Computed values

With r2SCAN+rVV10, we obtain for a neutral In-on-Co antisite in Zr3Co2In3 (space group P31m) (24-atom cell, from the pure elements) an E_f of 0.57 eV. With HSE06, we obtain for a (10-10)-oriented surface of Sc-Ti-Zn compound Sc2TiZn6 (space group P6/mmm, hexagonal) (12.8 Å thin film) a computed band gap of 0.00 eV.